Calculated properties

## Ca$_2$ScPt$_2$ (space group C2/c, no. 15)
r²SCAN results
volume-normalised absorption cross-section of a small spherical particle in water over 400–700 nm: 27 μm²/μm³
volume-normalised absorption cross-section of a small spherical particle in water over 700–1350 nm: 6.5 μm²/μm³

## Er3Cu4Si4 (space group Immm)
r²SCAN results
volume-normalised absorption cross-section of a small spherical particle in water over 400–700 nm: 12 μm²/μm³
volume-normalised absorption cross-section of a small spherical particle in water over 700–1350 nm: 5.0 μm²/μm³

## MgMnNi2C (space group P4/mmm)
r²SCAN results
volume-normalised absorption cross-section of a small spherical particle in water over 400–700 nm: 18 μm²/μm³
volume-normalised absorption cross-section of a small spherical particle in water over 700–1350 nm: 4.5 μm²/μm³

## La$_2$AuAl$_7$ (space group P$\bar{4}$m2, no. 115)
r²SCAN results
volume-normalised absorption cross-section of a small spherical particle in water over 400–700 nm: 12 μm²/μm³
volume-normalised absorption cross-section of a small spherical particle in water over 700–1350 nm: 3.7 μm²/μm³

## Mg$_6$PdAu (space group I4/mmm, no. 139)
r²SCAN results
volume-normalised absorption cross-section of a small spherical particle in water over 400–700 nm: 12 μm²/μm³
volume-normalised absorption cross-section of a small spherical particle in water over 700–1350 nm: 2.5 μm²/μm³

## TaMoNi$_6$ (space group Pmm2, no. 25)
r²SCAN results
volume-normalised absorption cross-section of a small spherical particle in water over 400–700 nm: 8.0 μm²/μm³
volume-normalised absorption cross-section of a small spherical particle in water over 700–1350 nm: 3.0 μm²/μm³

## ZrAu4Zn3 (space group R-3m)
r²SCAN results
volume-normalised absorption cross-section of a small spherical particle in water over 400–700 nm: 18 μm²/μm³
volume-normalised absorption cross-section of a small spherical particle in water over 700–1350 nm: 4.2 μm²/μm³

## Y$_2$IrAu (space group Fm$\bar{3}$m, no. 225)
r²SCAN results
volume-normalised absorption cross-section of a small spherical particle in water over 400–700 nm: 22 μm²/μm³
volume-normalised absorption cross-section of a small spherical particle in water over 700–1350 nm: 8.7 μm²/μm³

## LaPt$_5$Si$_2$ (space group Immm, no. 71)
r²SCAN results
volume-normalised absorption cross-section of a small spherical particle in water over 400–700 nm: 16 μm²/μm³
volume-normalised absorption cross-section of a small spherical particle in water over 700–1350 nm: 5.4 μm²/μm³

## Sr$_2$PtSn$_6$ (space group Amm2, no. 38)
r²SCAN results
volume-normalised absorption cross-section of a small spherical particle in water over 400–700 nm: 21 μm²/μm³
volume-normalised absorption cross-section of a small spherical particle in water over 700–1350 nm: 4.9 μm²/μm³

## Sc$_3$Ti (space group P6$_3$/mmc, no. 194)
r²SCAN results
volume-normalised absorption cross-section of a small spherical particle in water over 400–700 nm: 16 μm²/μm³
volume-normalised absorption cross-section of a small spherical particle in water over 700–1350 nm: 5.1 μm²/μm³

## Sc2Rh4GaSn (space group R-3m)
r²SCAN results
volume-normalised absorption cross-section of a small spherical particle in water over 400–700 nm: 13 μm²/μm³
volume-normalised absorption cross-section of a small spherical particle in water over 700–1350 nm: 4.7 μm²/μm³

## ZrCu$_2$Zn (space group F$\bar{4}$3m, no. 216)
r²SCAN results
volume-normalised absorption cross-section of a small spherical particle in water over 400–700 nm: 16 μm²/μm³
volume-normalised absorption cross-section of a small spherical particle in water over 700–1350 nm: 6.4 μm²/μm³

## LaRhPdSbAs (space group P4/nmm, no. 129)
r²SCAN results
volume-normalised absorption cross-section of a small spherical particle in water over 400–700 nm: 18 μm²/μm³
volume-normalised absorption cross-section of a small spherical particle in water over 700–1350 nm: 8.8 μm²/μm³

## Sc$_5$Rh$_2$ (space group C2/c, no. 15)
r²SCAN results
volume-normalised absorption cross-section of a small spherical particle in water over 400–700 nm: 16 μm²/μm³
volume-normalised absorption cross-section of a small spherical particle in water over 700–1350 nm: 6.0 μm²/μm³

## InIr$_4$Se$_8$ (space group F$\bar{4}$3m, no. 216)
r²SCAN results
volume-normalised absorption cross-section of a small spherical particle in water over 400–700 nm: 10 μm²/μm³
volume-normalised absorption cross-section of a small spherical particle in water over 700–1350 nm: 3.0 μm²/μm³

## Ta$_3$Ag (space group Cmmm, no. 65)
r²SCAN results
volume-normalised absorption cross-section of a small spherical particle in water over 400–700 nm: 17 μm²/μm³
volume-normalised absorption cross-section of a small spherical particle in water over 700–1350 nm: 3.5 μm²/μm³

## Pt$_4$SnGe (space group C2/c, no. 15)
r²SCAN results
volume-normalised absorption cross-section of a small spherical particle in water over 400–700 nm: 16 μm²/μm³
volume-normalised absorption cross-section of a small spherical particle in water over 700–1350 nm: 4.8 μm²/μm³

## Ba3Zn2In4 (space group C2/m)
r²SCAN results
volume-normalised absorption cross-section of a small spherical particle in water over 400–700 nm: 18 μm²/μm³
volume-normalised absorption cross-section of a small spherical particle in water over 700–1350 nm: 4.1 μm²/μm³

## Mg3Rh4Sn (space group R-3m)
r²SCAN results
volume-normalised absorption cross-section of a small spherical particle in water over 400–700 nm: 21 μm²/μm³
volume-normalised absorption cross-section of a small spherical particle in water over 700–1350 nm: 6.6 μm²/μm³

## Ba$_2$Ni$_2$Si (space group R$\bar{3}$m, no. 166)
r2SCAN+rVV10 results
volume-normalised absorption cross-section of a small spherical particle in water over 400–700 nm: 24 μm²/μm³
volume-normalised absorption cross-section of a small spherical particle in water over 700–1350 nm: 8.2 μm²/μm³

## TiW$_5$ (space group Cmmm, no. 65)
r²SCAN results
volume-normalised absorption cross-section of a small spherical particle in water over 400–700 nm: 11 μm²/μm³
volume-normalised absorption cross-section of a small spherical particle in water over 700–1350 nm: 4.0 μm²/μm³

## CuNiSe$_3$ (space group C2/m, no. 12)
r²SCAN results
volume-normalised absorption cross-section of a small spherical particle in water over 400–700 nm: 22 μm²/μm³
volume-normalised absorption cross-section of a small spherical particle in water over 700–1350 nm: 4.5 μm²/μm³

## BaCu$_3$Zn$_2$ (space group P6/mmm, no. 191)
r²SCAN results
volume-normalised absorption cross-section of a small spherical particle in water over 400–700 nm: 27 μm²/μm³
volume-normalised absorption cross-section of a small spherical particle in water over 700–1350 nm: 3.0 μm²/μm³

## AgZnSb (space group Aem2, no. 39)
r²SCAN results
volume-normalised absorption cross-section of a small spherical particle in water over 400–700 nm: 8.4 μm²/μm³
volume-normalised absorption cross-section of a small spherical particle in water over 700–1350 nm: 1.9 μm²/μm³

## VMoNi6 (space group Pmm2)
r²SCAN results
volume-normalised absorption cross-section of a small spherical particle in water over 400–700 nm: 6.7 μm²/μm³
volume-normalised absorption cross-section of a small spherical particle in water over 700–1350 nm: 2.4 μm²/μm³

## YCu$_4$Al (space group Cmmm, no. 65)
r²SCAN results
volume-normalised absorption cross-section of a small spherical particle in water over 400–700 nm: 31 μm²/μm³
volume-normalised absorption cross-section of a small spherical particle in water over 700–1350 nm: 3.2 μm²/μm³

## Ba$_2$Ag$_3$Zn$_4$Ga (space group P$\bar{4}$m2, no. 115)
r²SCAN results
volume-normalised absorption cross-section of a small spherical particle in water over 400–700 nm: 22 μm²/μm³
volume-normalised absorption cross-section of a small spherical particle in water over 700–1350 nm: 4.0 μm²/μm³

## Sc$_2$MnSi (space group Amm2, no. 38)
r²SCAN results
volume-normalised absorption cross-section of a small spherical particle in water over 400–700 nm: 18 μm²/μm³
volume-normalised absorption cross-section of a small spherical particle in water over 700–1350 nm: 5.1 μm²/μm³

## Zr$_2$Pd$_3$Ag (space group P4mm, no. 99)
r²SCAN results
volume-normalised absorption cross-section of a small spherical particle in water over 400–700 nm: 10 μm²/μm³
volume-normalised absorption cross-section of a small spherical particle in water over 700–1350 nm: 8.4 μm²/μm³

## Ca$_2$Pd$_4$AlSi$_3$ (space group P$\bar{4}$m2, no. 115)
r²SCAN results
volume-normalised absorption cross-section of a small spherical particle in water over 400–700 nm: 33 μm²/μm³
volume-normalised absorption cross-section of a small spherical particle in water over 700–1350 nm: 4.8 μm²/μm³

## ScZr (space group Cmcm, no. 63)
r²SCAN results
volume-normalised absorption cross-section of a small spherical particle in water over 400–700 nm: 12 μm²/μm³
volume-normalised absorption cross-section of a small spherical particle in water over 700–1350 nm: 4.6 μm²/μm³